Simulation summary

Crystal, Symmetry, Method, Remark, Formation energy per atom [eV atom⁻¹], experiment
Al2AuLiS4, "I-4, No. 82", DFT-r2SCAN, -, -1.1, -
CoCuGa2Ir2Ti2, "P-4m2, No. 115", DFT-HSE06, -, -0.8, -
Zn2HfTiO6, R3, DFT-r2SCAN, -, -2.7, -
AlSc2Zn3, "Cm, No. 8", r2SCAN+SOC, -, -0.4, -
AgBaCdGe2, "I-4m2, No. 119", DFT (LDA), doubtful: it includes the strain energy of another functional's geometry, -0.4, -
SrPt2Hg3, P6/mmm, mBEEF, -, -0.3, -
AlCaMgPt2, "I-4m2, No. 119", SevenNet-0 (machine-learned potential), -, -0.9, -
Al5Ru3, "P2/m, No. 10", PET-MAD-S 1.6 (machine-learned potential), -, -0.4, -
CsF3In, "Fm-3m, No. 225", DFT-HSE06, doubtful: it includes the strain energy of another functional's geometry, -2.6, -
Cu4Ge2SSeTe4, "Cm, No. 8", DFT-PBEsol, -, -0.1, -
AgHg2GaSe4, I-42m, SevenNet-l3i5 (machine-learned potential), -, -0.3, -
CaPtGa6, P4/mmm, DFT-PBEsol, -, -0.5, -
AuCu3Sc4, "P4/mmm, No. 123", PET-MAD-S 1.6 (machine-learned potential), -, -0.4, -
AgPtTi, "P4/nmm, No. 129", r2SCAN+SOC, -, -0.6, -
CsNa2Sb, "R3m, No. 160", revTPSS, doubtful: it includes the strain energy of another functional's geometry, -0.4, -
Ba2NPSr, "P4/mmm, No. 123", DFT-r2SCAN, -, -0.9, -
Mn4RhTa, "F-43m, No. 216", r2SCAN+rVV10, -, 0.1, -
Mg6NPAs2, Fm-3m, DFT-HSE06, -, -0.6, -
AuBa2Sb, "R-3m, No. 166", DFT-PBEsol, -, -0.9, -
Hf2SSeTe2, "Imm2, No. 44", MACE-MPA-0 (machine-learned potential), -, -1.0, -
AuBa2Cu, "R3m, No. 160", DFT-r2SCAN, -, -0.4, -
As3BGaIn, "Cm, No. 8", r2SCAN-L, doubtful: it includes the strain energy of another functional's geometry, -0.1, -
AlCoLa, "C2/m, No. 12", LAK, doubtful: it includes the strain energy of another functional's geometry, -0.2, -
NiC2N2S2, C2/m, optB88-vdW, -, 0.1, formation enthalpy 22.8 kcal/mol (298 K)
Ga3Al2N3As2, R3m, DFT-r2SCAN, -, -0.4, -
Br6CdPb, "R-3, No. 148", SevenNet-l3i5 (machine-learned potential), -, -0.6, -
AsGaIn3Sb3, "Pm, No. 6", DFT (LDA), -, -0.1, -
AlInScY, "F-43m, No. 216", DFT-HSE06, -, -0.5, -
Lu6O12Ta, "R-3, No. 148", DFT-HSE06, -, -3.4, -
C4VW3, "Pmm2, No. 25", LAK, doubtful: it includes the strain energy of another functional's geometry, -0.1, -
Sr3Mg2Cu2As4, P-3m1, DFT-HSE06, -, -1.0, -
Pt2AgB, P-3m1, DFT-HSE06, -, -0.2, -